## TaWSe₄ in P6̄m2
rev-vdW-DF2 results
a-axis length: 3.383 angstrom
unit cell dimension c: 12.88 angstrom
density: 8.855 g cm⁻³
average nearest-neighbor distance ⟨dNN⟩: 2.576 angstrom
measured: W0.50Ta0.50Se2 (alloy, CdCl2 type, R-3m): density = 8.999 g/cm³ (powder, X-ray density)

## WMo₂N₃ in P6̄m2, ε_biax = -1% in the (112̄0) plane
PET-OMat-S (machine-learned potential) results
mean atomic volume: 10.0 Å^3/atom